First-principles data

- wurtzite AlN (P63mc), K on Al's site, charge -1, spin 1/2, about Cs symmetry, nucleus: Al with 4 N at 1.87 to 1.91 Å, 1.91 Å from the atom with the most spin: PBEsol on HSE06 geometries quadrupole coupling eQVzz/h of ²⁷Al 6.10 MHz, net spin on the atom (in its Voronoi cell) 0.004 electrons